DFT results

According to r2SCAN meta-GGA, OsSm3O7 (Cmcm) has a largest spin moment within a sphere without 4f moments of 1.31 μB and a best other order less best altermagnet of -3.2 meV per magnetic atom.

According to r²SCAN+U, GaCu2TbSr2O7 (Ima2) has a largest spin moment within a sphere without 4f moments of 0.59 μB, a mean spin splitting in the top 1 eV of filled states of 0.006 eV, a mean spin splitting in the bottom 1 eV of empty states of 0.002 eV and a best other order less best altermagnet of 0.0 meV per magnetic atom.

According to r²SCAN+U, NdFeO3 (neodymium orthoferrite) (Pnma) has a largest spin moment within a sphere without 4f moments of 3.93 μB, a mean spin splitting in the top 1 eV of filled states of 0.010 eV, a mean spin splitting in the bottom 1 eV of empty states of 0.004 eV and a best other order less best altermagnet of 32 meV per magnetic atom.

At the r2SCAN meta-GGA level, FeHoC2 (Amm2) shows a largest spin moment within a sphere without 4f moments of 1.65 μB.

According to r2SCAN meta-GGA, CoTmC (P4_2/mmc) has a largest spin moment within a sphere without 4f moments of 1.31 μB and a best other order less best altermagnet of -136 meV per magnetic atom.

At the r2SCAN meta-GGA level, Co2Ho3Ge3 (Cmcm) shows a largest spin moment within a sphere without 4f moments of 1.26 μB and a best other order less best altermagnet of -40 meV per magnetic atom.

At the r2SCAN meta-GGA level, double perovskite RuTmBa2O6 shows a largest spin moment within a sphere without 4f moments of 1.56 μB.

At the r2SCAN meta-GGA level, DyMnGe (Pnma) shows a largest spin moment within a sphere without 4f moments of 3.78 μB and a best other order less best altermagnet of -27 meV per magnetic atom.

At the r2SCAN meta-GGA level, MnNdAsO (P4/nmm) shows a largest spin moment within a sphere without 4f moments of 3.87 μB.

At the r2SCAN meta-GGA level, Co5TbP3 (Pnma) shows a largest spin moment within a sphere without 4f moments of 1.42 μB and a best other order less best altermagnet of -1.0 meV per magnetic atom.

At the r²SCAN+U level, Mn2ErO5 (Pbam) shows a largest spin moment within a sphere without 4f moments of 3.27 μB and a best other order less best altermagnet of -5.3 meV per magnetic atom.

According to r²SCAN+rVV10, NpTm2Rb2Se6 (C2/m) has a largest spin moment within a sphere without 4f moments of 3.05 μB.

According to r2SCAN meta-GGA, Sm2Ru2O7 (Fd-3m) has a largest spin moment within a sphere without 4f moments of 1.17 μB and a best other order less best altermagnet of -0.2 meV per magnetic atom.

At the r2SCAN meta-GGA level, Sn4Mn4Sm3 (Immm) shows a largest spin moment within a sphere without 4f moments of 3.95 μB and a best other order less best altermagnet of -99 meV per magnetic atom.

At the r²SCAN+U level, green phase Er211 shows a largest spin moment within a sphere without 4f moments of 0.65 μB and a best other order less best altermagnet of -2.9 meV per magnetic atom.

According to r2SCAN meta-GGA, OsSmBa2O6 (Fm-3m) has a largest spin moment within a sphere without 4f moments of 1.34 μB.